| Crystal | System | Functional | Remark | Nearest-neighbour distance from Ir [Å] |
|---|---|---|---|---|
| Ir_i in amorphous GeS2 | charge +3, mean over cells' lowest sites | r2SCAN | this method missed its lab check; a learned potential made the glass; charge or spin leaves the guest in some cells; the guest binds to a flaw of the glass in some cells | 2.38 |